Calculated properties

PdAl2, (110) film, ~15 Å thick, outermost Al replaced by Cd by DFT (r2SCAN) -> E_vac − E_F 4.2 eV
Pt7Ag6 [R-3m], (10-11) surface, 4.5 Å film by DFT (LDA) -> E_vac − E_F 5.0 eV
rhombohedral Co2AgSn4 [R-3m], (10-11) surface, t_film = 3.6 Å by DFT (LDA) -> E_vac − E_F 4.4 eV
cubic RuPdGa2 [Fm-3m], (1 1 0) surface, t_film = 4.3 Å by DFT (r2SCAN) -> E_vac − E_F 4.7 eV
rhombohedral ordered W0.6Mo0.4 [R-3m], (0001) surface, t_film = 13.6 Å by MS-PBEl -> E_vac − E_F 4.1 eV
tetragonal BaNiZnAs2 [I-4m2], (1 0 0) surface, t_film = 8.2 Å by DFT (PBEsol) -> E_vac − E_F 3.9 eV
tetragonal Sc4TiIr5 [P4/mmm], (1 1 0) surface, t_film = 6.5 Å by DFT (PBEsol) -> E_vac − E_F 4.3 eV
DyS, (110) film, about 8 Å thick, with Y for the outermost Dy by DFT (PBEsol) -> E_vac − E_F 2.9 eV
L12-ordered Au3Cu, (3 1 1) surface, t_film = 4.8 Å by WC -> E_vac − E_F 5.0 eV
HfTi2Sb, (001) film, thickness: approx. 8 Å, indexing: ordered cell, substitution: Nb for outermost Ti by DFT (PBEsol) -> E_vac − E_F 4.3 eV
monoclinic Hf2VS4Se2 [C2/m], sheet, 2-layer stack by r2SCAN+rVV10 -> E_vac − E_F 6.1 eV
tetragonal Nb7Mo [I4/mmm], (1 0 0) surface, t_film = 11.5 Å by hybrid DFT (HSE06) -> E_vac − E_F 4.6 eV
hexagonal Au2Ga2Sb [P63/mmc], (0001) surface, t_film = 12.8 Å by DFT (LDA) -> E_vac − E_F 4.5 eV
MgLaPd2Ge2, (10-10) film, thickness: approx. 8 Å, indexing: ordered cell, substitution: Ag for outermost Pd by rev-vdW-DF2 -> E_vac − E_F 4.5 eV
tetragonal Hf3Si [I-4], (1 1 0) surface, t_film = 7.6 Å by DFT (r2SCAN) -> E_vac − E_F 3.4 eV
ScMnSi, (100) film, thickness: approx. 8 Å, indexing: ordered cell, substitution: Fe for outermost Mn by DFT (r2SCAN) -> E_vac − E_F 3.8 eV